First-principles data

Task: estimate the WC result for Sc3InN4 (space group Cmmm).
Answer: effective mass of electrons 0.28 m₀

Task: estimate the MACE-MPA-0 (machine-learned potential) result for orthorhombic Zr$_{4}$CN$_{3}$ (space group Cmmm).
Answer: ΔH$_{f}$ -1.58 eV atom⁻¹

Q: What does PBEsol give for Ca2TiSnO6 (space group Pmm2)?
A: The distance from oxygen to the furthest atom in its first coordination sphere is 2.118 Å.

Q: What does r2SCAN give for Pt4CoAl3 (space group P3m1)?
A: The electronic density of states near the Fermi level (within about 0.2 eV) is 0.397 states/eV per atom, the spin polarization near the Fermi level is -6.78 % and the maximum atom-resolved spin moment is 1.610 Bohr magnetons.

Q: What does r2SCAN give for tetragonal InScPBr (space group P4mm)?
A: The calculated energy band gap is 0.00 eV.

Task: estimate the PBE result for rhombohedral Cu$_{3}$Zn$_{2}$ (space group R$\bar{3}$m) ((0001) biaxial strain, ε$_{∥}$ = +4.5%, ε$_{⊥}$ = 0).
Answer: average nearest-neighbour interatomic distance 2.621 Å, minimum first-shell coordination distance d$_{min}$ of Cu 2.593 Å and distance from copper to the furthest atom in its first coordination sphere 2.761 Å

Task: estimate the HSE06 result for trigonal PbSbAsO$_{6}$ (space group P312) (biaxially strained by +2.4% in the (0001) plane).
Answer: calculated energy band gap 2.71 eV

Task: estimate the SevenNet-l3i5 (machine-learned potential) result for hexagonal ZrTa$_{8}$AlC$_{6}$ (space group P$\bar{6}$m2) (biaxially strained by -0.8% in the (0001) plane).
Answer: strain-induced change in total energy 1.818 meV/atom and mean biaxial stress (tension positive) -2.752 GPa